Simulation summary

According to PBEsol at r2SCAN's lattice, F on O's site next to interstitial N in monoclinic HfO2 (space group P21/c) (charge 0, at a 3-fold site of O, C1 symmetry) has a bond length r(N–O) in the defect centre of 1.490 Å and an average distance between the defect F atom and 3 neighboring Hf atoms of 2.199 Å.